{"formula": "rhombohedral Cd2HgO3", "sg": "R-3m", "case": "Au replacing Cd (Au_Cd), 1-in-8 replacement", "xc": "r2SCAN meta-GGA", "a [Å]": 3.413, "c lattice constant [Å]": 26.72, "⟨d_NN⟩ (dopant site, 6-fold coordination) [Å]": 2.389, "relative change in volume per atom [%]": -0.394}
{"formula": "monoclinic Pt2Ni3", "sg": "Pm", "xc": "r2SCAN meta-GGA", "a [Å]": 6.350, "lattice parameter b [Å]": 2.677, "c lattice constant [Å]": 7.755, "mass density [g/cm3]": 14.71, "nearest-neighbor distance averaged over all atoms [Å]": 2.509, "interaxial angle β in the conventional cell [°]": 104.2}